initially bare cubic TaN(100), then modified (added O: 1.3 per nm²), recoil ejection of O from the surface, T = 0 K, cell area A = 0.77 nm², E_recoil = 9.124 eV, outward and ⊥ surface, outermost O bound to 1 surface Ta, single trajectory by r2SCAN molecular dynamics => magnetic moment within the O's atomic spheres (at 5.49 fs) 0.00 μB, magnetic moment within the O's atomic spheres (at 12.89 fs) 0.92 μB, magnetic moment within the O's atomic spheres (at 23.46 fs) 1.16 μB, magnetic moment within the O's atomic spheres (at 35.08 fs) 1.27 μB, magnetic moment within the O's atomic spheres (at 51.68 fs) 1.31 μB
Ru(0001), with a quarter layer of O in hcp hollows (2×2), recoil ejection of O from the surface, θ = 25° from the outward normal, φ random over open azimuths, highest atom O with 3 O-Ru surface bonds, ER = 7.612 eV, 1.01 nm² cell, T = 0 K, one trajectory by r2SCAN molecular dynamics => magnetic moment within the O's atomic spheres (at 6.8 fs) 0.00 μB, magnetic moment within the O's atomic spheres (at 13.69 fs) 0.66 μB, magnetic moment within the O's atomic spheres (at 25.16 fs) 1.15 μB, magnetic moment within the O's atomic spheres (at 38.81 fs) 1.33 μB, magnetic moment within the O's atomic spheres (at 59.79 fs) 1.43 μB